DFT results

Fe$_{2}$HfSi$_{2}$(010) surface (Pbcm, orthorhombic), film thickness 3.5 Å by r²SCAN (remark: doubtful) -> total magnetic moment per atom 0.2 μB per atom